## Sc2Ru4ZnGa [P4/mmm, tetragonal]
r2SCAN+rVV10 results
remark: doubtful: it includes the strain energy of another functional's geometry
E_form: -0.31 eV atom⁻¹

## MgHgTe2 [Pmn21, orthorhombic]
hybrid DFT (HSE06) results
E_form: -0.65 eV atom⁻¹

## Hg3BeSeTe3 [Pmm2, orthorhombic]
PBEsol+D3 results
remark: doubtful: it includes the strain energy of another functional's geometry
E_form: -0.15 eV atom⁻¹

## CaMgTe2 [Cmcm, orthorhombic]
DFT (r2SCAN) results
E_form: -1.39 eV atom⁻¹

## NiPS [P3m1]
BEEF-vdW results
E_form: -0.10 eV atom⁻¹

## BeZnSnPbSb4 [I-4, tetragonal]
DFT (PBEsol) results
E_form: 0.07 eV atom⁻¹

## Ag8SF6 [R-3]
DFT (PBEsol) results
E_form: -0.76 eV atom⁻¹

## Mn2InGa [P4/mmm, tetragonal]
MS2 results
E_form: -0.06 eV atom⁻¹

## InB3N4 [P-43m, cubic]
DFT (r2SCAN) results
E_form: -0.27 eV atom⁻¹

## AgGeSeF [P4/nmm, tetragonal]
DFT (PBEsol) results
E_form: -0.72 eV atom⁻¹

## Na2Ag2TiS4 [C222, orthorhombic]
DFT (r2SCAN) results
E_form: -1.00 eV atom⁻¹

## MgZnS2 [Cm, monoclinic]
MACE-MPA-0 (machine-learned potential) results
E_form: -1.11 eV atom⁻¹

## KCuAgBiCl6 [R3, rhombohedral]
PET-OMAD-S (machine-learned potential) results
E_form: -0.98 eV atom⁻¹

## InB3P2Sb2 [P3m1, trigonal]
DFT (r2SCAN) results
E_form: 0.21 eV atom⁻¹

## TaOI2 [C2/m, monoclinic]
r2SCAN+rVV10 results
remark: doubtful: it includes the strain energy of another functional's geometry
E_form: -1.68 eV atom⁻¹

## Ag2SnTe3 [Imm2]
PET-OMat-S (machine-learned potential) results
E_form: -0.16 eV atom⁻¹

## Ti3MoRu4 [Pmmm, orthorhombic]
DFT (r2SCAN) results
E_form: -0.55 eV atom⁻¹

## ScAlSi [I41md]
r2SCAN+SOC results
E_form: -0.47 eV atom⁻¹

## In5AlSb6 [R3, rhombohedral]
DFT-LDA results
remark: doubtful: it includes the strain energy of another functional's geometry
E_form: -0.11 eV atom⁻¹

## TiNb3Cu2Al6 [R3m]
PET-OMat-S (machine-learned potential) results
E_form: -0.39 eV atom⁻¹

## Zr2MoC2N [P-3m1, trigonal]
PET-OMAD-S (machine-learned potential) results
E_form: -1.02 eV atom⁻¹

## LuRu2B2 [I4/mmm, tetragonal]
hybrid DFT (HSE06) results
E_form: -0.62 eV atom⁻¹

## Ti4ZnC2P [P-6m2]
DFT (PBEsol) results
E_form: -0.84 eV atom⁻¹

## GeSn2Se2Te [P3m1]
rev-vdW-DF2 results
E_form: -0.37 eV atom⁻¹

## Ag2RuBr6 [Fm-3m]
OFR2 results
remark: not the ground state
E_form: -0.28 eV atom⁻¹

## K2PdS2 [Cmc21, orthorhombic]
r2SCAN+rVV10 results
E_form: -1.11 eV atom⁻¹

## Bi3SbTe4I4 [P3m1, trigonal]
HSE06+D3(BJ) results
E_form: -0.50 eV atom⁻¹

## LaGa3Al2 [P-3m1]
WC results
E_form: -0.39 eV atom⁻¹

## TaAl2 [P4/nmm, tetragonal]
mBEEF results
E_form: 0.31 eV atom⁻¹

## TaTiWMo [P4mm, tetragonal]
hybrid DFT (HSE06) results
E_form: 0.00 eV atom⁻¹

## Al4N2PAs [Pmm2, orthorhombic]
PET-MAD-S 1.6 (machine-learned potential) results
E_form: -0.80 eV atom⁻¹

## K2NiF4-type Rb2CdCl4
PET-MAD-S 1.6 (machine-learned potential) results
E_form: -1.91 eV atom⁻¹